Q: What does a mean-field microkinetic model on optB88-vdW//rev-vdW-DF2 (worse than guessing on published processes) give for thermal atomic layer deposition of W on W(110) using W(CO)6, HI and H2, pulsed in that order (doses: 10 Pa for 2 s then 100 Pa for 10 s then 100 Pa for 10 s, with 5 s purges) (remark: this model missed its lab check; the model has no sink for the precursor's carbon, so any that stays limits growth; no growth of W; that may be false, as this functional puts deposition too far uphill)?
A: The net W growth per cycle (200 °C) is 0.00 atoms/nm².